{"formula": "Bi₂InS₄Cl", "sg": "C2/m", "case": "(010) facet, t_film = 3.9 Å", "xc": "r²SCAN+rVV10", "E_vac − E_VBM [eV]": 6.73}
{"formula": "GeO₂", "sg": "C2/m", "case": "(001) facet, t_film = 15.1 Å", "xc": "r²SCAN+rVV10", "E_vac − E_VBM [eV]": 8.69}
{"formula": "Ra₂TeF₂", "sg": "I4/mmm", "case": "(101) facet, t_film = 8.5 Å", "xc": "HLE16", "E_vac − E_VBM [eV]": 3.21}
{"formula": "TiS₂I₂", "sg": "P-1", "case": "two-dimensional crystal, number of layers: 2", "xc": "HSE06+D3", "E_vac − E_VBM [eV]": 6.40}
{"formula": "YFeF₆", "sg": "C2/m", "case": "(100) facet, t_film = 10.5 Å", "xc": "DFT-LDA", "E_vac − E_VBM [eV]": 8.66}
{"formula": "ZrO₂", "sg": "C2/m", "case": "(010) facet, t_film = 10.4 Å", "xc": "HSE06 hybrid DFT", "E_vac − E_VBM [eV]": 6.67}
{"formula": "Mg2CdS2Se", "sg": "Cmc21", "case": "(100) surface, 18.5 Å film", "xc": "r2SCAN meta-GGA", "E_vac − E_VBM [eV]": 6.42}
{"formula": "In₃GaSe₃S", "case": "neutral vacancy on the Se sublattice (VSe) (site 3 of 3) in a sheet, cell size N_atoms = 32", "xc": "r2SCAN meta-GGA", "remark": "doubtful", "E_vac − E_VBM [eV]": 5.81}
{"formula": "ordered Rb₀.₅K₀.₅Cl", "sg": "Fm-3m", "case": "(110) facet, t_film = 10.8 Å", "xc": "DFT (PBEsol)", "E_vac − E_VBM [eV]": 5.51}
{"formula": "Mo₂RuTe₄", "sg": "P-1", "case": "(001) facet, t_film = 14.1 Å", "xc": "SCAN+rVV10", "E_vac − E_VBM [eV]": 4.93}
{"formula": "ordered In₀.₂Al₀.₈P", "sg": "I-4", "case": "(100) facet, t_film = 8.8 Å", "xc": "AM05", "E_vac − E_VBM [eV]": 5.38}
{"formula": "ZnTa₂O₆", "sg": "Imm2", "case": "(100) facet, t_film = 5.6 Å", "xc": "DFT (PBEsol)", "E_vac − E_VBM [eV]": 6.82}